zircon-type lutetium vanadate [I4_1/amd, no. 141] by DFT-r2SCAN (remark: the highest polar mode's) => TO phonon wavenumber at the Brillouin zone centre 833 cm⁻¹
chalcopyrite zinc germanium diphosphide [I-42d, no. 122] by revPBE+D3 (remark: the highest polar mode's) => TO phonon wavenumber at the Brillouin zone centre 405 cm⁻¹
matlockite-type bismuth(III) oxybromide by B3LYP (remark: it relaxed far from the starting structure; the highest polar mode's) => TO phonon wavenumber at the Brillouin zone centre 503 cm⁻¹
normal spinel magnesium aluminium oxide by B3LYP (remark: the highest polar mode's) => TO phonon wavenumber at the Brillouin zone centre 659 cm⁻¹
rock salt chromium(III) nitride [Fm-3m, no. 225] by r²SCAN-L => TO phonon wavenumber at the Brillouin zone centre 365 cm⁻¹
NiO [Fm-3m] by r²SCAN+U => TO phonon wavenumber at the Brillouin zone centre 390 cm⁻¹ [experiment: zone-centre TO phonon = 400 cm⁻¹ (298 K, green NiO, infrared)]
rock-salt TiN [Fm-3m] by MS2 => TO phonon wavenumber at the Brillouin zone centre 546 cm⁻¹
barium manganese trioxide [P6_3mc, no. 186] by r²SCAN+rVV10 (remark: the highest polar mode's) => TO phonon wavenumber at the Brillouin zone centre 617 cm⁻¹
ZnWO4 [P2/c] by DFT-r2SCAN (remark: the highest polar mode's) => TO phonon wavenumber at the Brillouin zone centre 860 cm⁻¹
periclase (magnesium monoxide) by PET-OMAD, harmonic, on a structure that the potential relaxed and DFT didn't => TO phonon wavenumber at the Brillouin zone centre 400 cm⁻¹ [experiment: zone-centre TO phonon = 398 cm⁻¹ (rock-salt)]
2H-SnS2 [P-3m1] by r²SCAN+rVV10 (remark: the highest polar mode's) => TO phonon wavenumber at the Brillouin zone centre 344 cm⁻¹
3R-CuLaO2 by DFT-PBE (remark: the highest polar mode's) => TO phonon wavenumber at the Brillouin zone centre 586 cm⁻¹
rock salt rubidium bromide by PET-OMat, harmonic, on a structure that the potential relaxed and DFT didn't => TO phonon wavenumber at the Brillouin zone centre 75.7 cm⁻¹ [experiment: zone-centre TO phonon = 89 cm⁻¹ (NaCl structure, 300 K, inelastic neutron scattering)]
AlSb [F-43m] by LAK => TO phonon wavenumber at the Brillouin zone centre 317 cm⁻¹ [experiment: zone-centre TO phonon = 317 cm⁻¹ (zincblende, single crystal, 300 K, Raman scattering)]
rock salt strontium monosulfide by LAK => TO phonon wavenumber at the Brillouin zone centre 190 cm⁻¹ [experiment: zone-centre TO phonon = 194 cm⁻¹ (NaCl type)]
rutile tin(IV) oxide [P4_2/mnm, no. 136] by r²SCANh (remark: the highest polar mode's) => TO phonon wavenumber at the Brillouin zone centre 610 cm⁻¹
YbTe [Fm-3m] by vdW-DF-cx => TO phonon wavenumber at the Brillouin zone centre 125 cm⁻¹ [experiment: zone-centre TO phonon = 98 cm⁻¹ (IR)]
rubidium chlorate [R3m, no. 160] by revPBE+D3 (remark: the highest polar mode's) => TO phonon wavenumber at the Brillouin zone centre 896 cm⁻¹
zinc blende ZnSe by DFT (LDA) => TO phonon wavenumber at the Brillouin zone centre 218 cm⁻¹ [experiment: zone-centre TO phonon = 210 cm⁻¹ (zincblende, 300 K)]
stibnite diantimony trisulfide [Pnma, no. 62] by RPBE (remark: it relaxed far from the starting structure; the highest polar mode's) => TO phonon wavenumber at the Brillouin zone centre 343 cm⁻¹
cadmium silicon diphosphide chalcopyrite by BLYP (remark: the highest polar mode's) => TO phonon wavenumber at the Brillouin zone centre 426 cm⁻¹
B1 lithium bromide by optB86b-vdW => TO phonon wavenumber at the Brillouin zone centre 175 cm⁻¹ [experiment: zone-centre TO phonon = 170.9 cm⁻¹ (300 K)]
zinc blende indium monoarsenide [F-43m, no. 216] by r²SCAN+rVV10, harmonic => TO phonon wavenumber at the Brillouin zone centre 213 cm⁻¹ [experiment: zone-centre TO phonon = 27.1 meV (300 K)]
platinum(IV) selenide [P-3m1, no. 164] by BLYP (remark: it relaxed far from the starting structure; the highest polar mode's) => TO phonon wavenumber at the Brillouin zone centre 210 cm⁻¹
tetragonal silver gallium disulfide by r²SCAN+rVV10 (remark: the highest polar mode's) => TO phonon wavenumber at the Brillouin zone centre 367 cm⁻¹
B1 lithium fluoride by AM05 => TO phonon wavenumber at the Brillouin zone centre 284 cm⁻¹ [experiment: zone-centre TO phonon = 306 cm⁻¹ (295 K, main oscillator of two-oscillator fit, infrared reflectivity oscillator fit)]
potassium metatantalate [Pm-3m, no. 221] by vdW-DF3-opt2 (remark: the highest polar mode's) => TO phonon wavenumber at the Brillouin zone centre 530 cm⁻¹
cubic strontium titanium trioxide [Pm-3m, no. 221] by LAK (remark: the highest polar mode's) => TO phonon wavenumber at the Brillouin zone centre 532 cm⁻¹
rock-salt MgS [Fm-3m] by vdW-DF3-opt2 => TO phonon wavenumber at the Brillouin zone centre 237 cm⁻¹ [experiment: zone-centre TO phonon = 237 cm⁻¹ (NaCl type)]
zinc chromite [Fd-3m, no. 227] by revPBE (remark: the highest polar mode's) => TO phonon wavenumber at the Brillouin zone centre 556 cm⁻¹
rock salt argentous fluoride [Fm-3m, no. 225] by SCAN => TO phonon wavenumber at the Brillouin zone centre 192 cm⁻¹ [experiment: zone-centre TO phonon = 176 cm⁻¹ (low temperature)]
rock salt indium(II) telluride by r²SCAN+rVV10 => TO phonon wavenumber at the Brillouin zone centre 88.3 cm⁻¹